Formula  Symmetry  Case  Functional  ω at 50% κph accumulation [cm⁻¹]  ω at 90% κph accumulation [cm⁻¹]
MnAlF5  C2/c  at 300 K  r²SCAN+U  115  459
SrGeS2  Pm  at 300 K  DFT-r2SCAN  55  143
monoclinic perovskite BiScO3  -  at 600 K  DFT-r2SCAN  50  284
rhombohedral K3Sc3SnS8  #166  at 300 K  DFT-r2SCAN  49  188